H-covered Si(110) surface, band of the Ge-H stretch of GeH bonded to three Si (one mode per cell) at the reacting site before the step H* + H* → H2(g) (at two bonded surface atoms (Si-H and Ge-H)), 1.3 nm² cell by GGA-PBEsol (remark: not checked against measurements; rough, from few k-points) -> infrared intensity per cell, sum of the two in-plane polarizations 140 km/mol